{"compound": "amorphous Hf1O1.22N0.52 on monolayer WS2", "method": "r²SCAN", "remark": "a learned potential made the glass; this method failed its lab check", "density of the insulating layer [g/cm³]": 9.632, "ε_inf (insulator)": 5.165}
{"compound": "amorphous Ge0.6Ti0.4O2 on GaN", "method": "r²SCAN", "remark": "a learned potential made the glass", "density of the insulating layer [g/cm³]": 3.246, "ε_inf (insulator)": 3.044}
{"compound": "amorphous Zn0.6Ti0.4O1.4/4H-SiC interface", "method": "r²SCAN", "remark": "a learned potential made the glass", "density of the insulating layer [g/cm³]": 4.396, "ε_inf (insulator)": 4.206}
{"compound": "amorphous Hf0.6Si0.4O2/4H-SiC interface", "method": "r²SCAN", "remark": "a learned potential made the glass", "density of the insulating layer [g/cm³]": 5.675, "ε_inf (insulator)": 3.046}
{"compound": "amorphous TiZrO4/Ge interface", "method": "r²SCAN", "remark": "a learned potential made the glass; this method failed its lab check", "density of the insulating layer [g/cm³]": 4.289, "ε_inf (insulator)": 4.565}
{"compound": "amorphous Be0.7Hf0.3O1.3/GaN interface", "method": "r²SCAN", "remark": "a learned potential made the glass", "density of the insulating layer [g/cm³]": 5.580, "ε_inf (insulator)": 3.294}
{"compound": "amorphous B0.7Hf0.3O1.65/GaN interface", "method": "r²SCAN", "remark": "a learned potential made the glass", "density of the insulating layer [g/cm³]": 4.032, "ε_inf (insulator)": 2.615}
{"compound": "amorphous B0.6P0.4O1.9 on monolayer WSe2", "method": "r²SCAN", "remark": "a learned potential made the glass; this method failed its lab check", "density of the insulating layer [g/cm³]": 1.891, "ε_inf (insulator)": 2.042}
{"compound": "amorphous Hf0.8Ti0.2O1.45N0.36/Ge interface", "method": "r²SCAN", "remark": "a learned potential made the glass; this method failed its lab check", "density of the insulating layer [g/cm³]": 8.243, "ε_inf (insulator)": 4.858}
{"compound": "amorphous Ta0.6Zn0.4O1.9/InAs interface", "method": "r²SCAN", "remark": "a learned potential made the glass; this method failed its lab check", "density of the insulating layer [g/cm³]": 6.575, "ε_inf (insulator)": 3.770}
{"compound": "amorphous Hf0.9Al0.1O1.95/GaN interface", "method": "r²SCAN", "remark": "a learned potential made the glass", "density of the insulating layer [g/cm³]": 8.418, "ε_inf (insulator)": 3.997}
{"compound": "amorphous MgO0.73N0.18/GaN interface", "method": "r²SCAN", "remark": "a learned potential made the glass", "density of the insulating layer [g/cm³]": 2.819, "ε_inf (insulator)": 3.378}
{"compound": "amorphous Si1O0.8N0.8 on Si3Ge", "method": "r²SCAN", "remark": "a learned potential made the glass; this method failed its lab check", "density of the insulating layer [g/cm³]": 2.489, "ε_inf (insulator)": 2.884}
{"compound": "amorphous Ga0.7Ba0.3O1.35 on 4H-SiC", "method": "r²SCAN", "remark": "a learned potential made the glass", "density of the insulating layer [g/cm³]": 4.958, "ε_inf (insulator)": 3.205}
{"compound": "amorphous Hf0.9Si0.1O2/Si interface", "method": "r²SCAN", "remark": "a learned potential made the glass; this method failed its lab check", "density of the insulating layer [g/cm³]": 8.129, "ε_inf (insulator)": 3.819}
{"compound": "amorphous Zr0.7P0.3O1.84N0.2/4H-SiC interface", "method": "r²SCAN", "remark": "a learned potential made the glass", "density of the insulating layer [g/cm³]": 3.954, "ε_inf (insulator)": 3.561}
{"compound": "amorphous Hf0.6P0.4O2.2/GaN interface", "method": "r²SCAN", "remark": "a learned potential made the glass", "density of the insulating layer [g/cm³]": 5.440, "ε_inf (insulator)": 2.967}
{"compound": "amorphous Si0.7Al0.3O1.85 on GaN", "method": "r²SCAN", "remark": "a learned potential made the glass", "density of the insulating layer [g/cm³]": 2.286, "ε_inf (insulator)": 2.199}
{"compound": "amorphous Tm2O3/3C-SiC interface", "method": "r²SCAN", "remark": "a learned potential made the glass; this method failed its lab check", "density of the insulating layer [g/cm³]": 8.942, "ε_inf (insulator)": 3.737}
{"compound": "amorphous Ho2O3 on Ge", "method": "r²SCAN", "remark": "a learned potential made the glass; this method failed its lab check", "density of the insulating layer [g/cm³]": 8.359, "ε_inf (insulator)": 3.783}
{"compound": "amorphous Y0.8Si0.2O1.6/GaN interface", "method": "r²SCAN", "remark": "a learned potential made the glass", "density of the insulating layer [g/cm³]": 4.620, "ε_inf (insulator)": 3.504}
{"compound": "amorphous Hf0.5Sc0.5O1.5N0.17 on GaN", "method": "r²SCAN", "remark": "a learned potential made the glass", "density of the insulating layer [g/cm³]": 6.571, "ε_inf (insulator)": 4.363}
{"compound": "amorphous PTaO5/1L-WSe2 interface", "method": "r²SCAN", "remark": "a learned potential made the glass; this method failed its lab check", "density of the insulating layer [g/cm³]": 4.313, "ε_inf (insulator)": 2.860}
{"compound": "amorphous Y0.6Al0.4O1.5/Si interface", "method": "r²SCAN", "remark": "a learned potential made the glass; this method failed its lab check", "density of the insulating layer [g/cm³]": 4.285, "ε_inf (insulator)": 3.353}